Computed values

## Zn3CdO2Se2 (C2, No. 5)
PBEsol results
atomic volume: 17.3 Å3/atom

## Ag-Ni-Zn compound Ag4NiZn3 (P4/mmm, No. 123)
BEEF-vdW results
atomic volume: 16.2 Å3/atom

## MgHgSn2As4 (magnesium mercury tin arsenide) (I-4, No. 82)
PET-OMat-S (machine-learned potential) results
remark: without LO-TO splitting
highest phonon wavenumber at q = 0 (without LO–TO splitting): 269 1/cm

## V-Ag compound VAg2 (Cmcm, No. 63)
BLYP results
remark: not the ground state
theoretical electronic band gap: 0.00 eV

## A15 V3Al
BEEF-vdW results
remark: doubtful
atomic volume: 13.9 Å3/atom

## BeAg2TiSe4 (beryllium silver titanium selenide) (I-4, No. 82)
r²SCAN+rVV10 results
harmonic average of the effective mass of holes over crystal directions: 1.155 m₀

## Y3GaO6 (Cmc21), at 12 GPa
N12 results
atomic volume: 12.1 Å3/atom

## Rh-Pt-Al compound RhPtAl2 (P4/mmm, No. 123)
HSE03 results
remark: without LO-TO splitting
highest phonon wavenumber at q = 0 (without LO–TO splitting): 327 1/cm

## Li3Lu2ScTe6 (lithium lutetium scandium telluride) (P-31m, No. 162)
r2SCAN results
E_form: -1.44 eV per atom

## LiAlS2 (lithium aluminum sulfide) (P3m1, No. 156)
r2SCAN results
remark: without LO-TO splitting
highest phonon wavenumber at q = 0 (without LO–TO splitting): 472 1/cm

## HfSn2Te6 (hafnium tin telluride) (P-3m1, No. 164)
HSE06+D3(BJ) results
atomic volume: 29.5 Å3/atom

## Re2SSeTe2 (P3m1)
r²SCAN+D3(BJ) results
remark: without LO-TO splitting
highest phonon wavenumber at q = 0 (without LO–TO splitting): 361 1/cm

## V2Ir3Si (P4/mmm)
SevenNet-l3i5 (machine-learned potential) results
atomic volume: 13.8 Å3/atom

## Al2CO (I-42d, No. 122)
PET-OMat-S (machine-learned potential) results
C44: 120.2 GPa
Voigt-Reuss-Hill Poisson ratio ν_VRH: 0.266

## rhombohedral BaTiO3 (R3m, No. 160), +2.4% (0001) biaxial strain, out-of-plane dimension fixed
r²SCANh results
theoretical minimum direct energy gap: 4.375 eV
measured: unstrained BaTiO3 (tetragonal, P4mm): smallest direct gap = 3.05 eV (single crystal, 298 K, from k^2 extrapolation, optical absorption edge)

## Sc2HfAlC (scandium hafnium aluminum carbide) (P4/mmm, No. 123)
SCAN+rVV10 results
theoretical electronic band gap: 0.00 eV